## monoclinic ZnTlCl₃(001) surface (C2/m), 19.4 Å film
vdW-DF3-opt1 results
remark: doubtful: the cell may not be fully relaxed
E_vac − E_VBM: 7.20 eV